{"compound": "ZnAl2Te4", "space_group": "Pc", "method": "HSE06", "net magnetization [μ_B/atom]": 0.00}
{"compound": "S3SbY", "space_group": "Pnma, No. 62", "method": "HSE06+D3", "net magnetization [μ_B/atom]": 0.00}
{"compound": "Rh2ScTe2Tm", "space_group": "P21/m, No. 11", "method": "r2SCAN+rVV10", "mean atomic volume [A^3/atom]": 19.9}
{"compound": "HgO5Ti2", "space_group": "P-1, No. 2", "method": "r2SCANh", "ion-clamped dielectric constant": 5.01, "frequency of the softest optical mode at the Brillouin-zone center [cm⁻¹]": 40, "highest zone-centre vibrational frequency including the LO shift [cm⁻¹]": 994}
{"compound": "Cu3LiO6Ti2", "space_group": "P63/mcm, No. 193", "method": "r2SCAN+U", "net magnetization [μ_B/atom]": 0.00}
{"compound": "AcAlO3", "space_group": "Pm-3m, No. 221", "method": "r2SCAN", "net magnetization [μ_B/atom]": 0.00}
{"compound": "SrTa2O6", "space_group": "C2/m", "method": "HSE06", "static dielectric constant": 12.0, "experiment": "SrTa2O6 (phase not stated): static permittivity 110"}
{"compound": "Mo2S4Se2Si", "space_group": "P-3m1, No. 164", "method": "r2SCAN+rVV10", "mean atomic volume [A^3/atom]": 18.9}
{"compound": "InPRb", "space_group": "C2/m, No. 12", "method": "G0W0@r2SCAN (with r2SCAN's spin-orbit coupling added)", "calculated direct bandgap Eg,dir (G0W0 with SOC) [eV]": 1.70, "calculated energy of the minimum direct gap above Eg in G₀W₀ with SO coupling [eV]": 0.35}
{"compound": "InMg2 (21-31) surface", "space_group": "P-62m, No. 189", "method": "r2SCAN", "surface formation energy [J m⁻²]": 0.70}
{"compound": "Te3Se4", "space_group": "R-3m", "method": "r2SCAN+rVV10", "density ρ [g cm⁻³]": 6.41, "energy relative to competing phases [meV/atom]": 134, "crystal binding energy relative to isolated atoms [eV per atom]": 2.50, "DOS at EF [per eV per atom]": 0.60}
{"compound": "MgO5Si2", "space_group": "P2/c, No. 13", "method": "r2SCAN", "density ρ [g cm⁻³]": 2.31, "energy relative to competing phases [meV/atom]": 46, "crystal binding energy relative to isolated atoms [eV per atom]": 6.16}
{"compound": "Ag2LiPt2", "space_group": "P63/mmc, No. 194", "method": "r2SCAN", "density ρ [g cm⁻³]": 13.30, "crystal binding energy relative to isolated atoms [eV per atom]": 4.01, "DOS at EF [per eV per atom]": 0.319}
{"compound": "O4RhV", "space_group": "I41md, No. 109", "method": "r2SCAN", "mean atomic volume [A^3/atom]": 10.1}
{"compound": "CuNiSe2", "space_group": "P-3m1, No. 164", "method": "r2SCAN", "ΔHf [eV per atom]": -0.22}
{"compound": "Ag2O4SiZn", "space_group": "P21, No. 4", "method": "r2SCAN", "net magnetization [μ_B/atom]": 0.00}